HSE06-D3(BJ)//r2SCAN+rVV10 with a ωB97M-V cluster correction run on α-cristobalite SiO2(101) with 4.9 single silanols per nm², reaction O-GaEt2* + N2O → O-GaEt(OEt)* + N2 (oxidant's insertion; following O-H* + GaEt3 → O-GaEt2* + C2H6; the grafted Ga is bonded to one O and one OH of the surface), 1.63 nm² cell (remark: not checked against measurements) finished: ΔE_ads of the pre-reaction complex (negative when bound) = -0.25 eV, reaction energy from separated reactants to separated products = -3.72 eV, net energy change for adsorption plus surface reaction, starting from separated reactants and excluding product desorption = -3.86 eV, energy change on desorption of the product molecule (adsorbed → gas) = 0.14 eV